compound & space group & case & theory & E$_{ad}$ of H$_{2}$O on a metal(loid) cation [eV] & E$_{ad}$ of CO on a metal(loid) cation [eV] & adsorption energy difference (CO minus H$_{2}$O) at a metal or metalloid cation site [eV] \\
\hline
Li2NiW2O8 & P-1 & (-111) surface & r2SCAN+U & -0.94 & -0.33 & 0.61 \\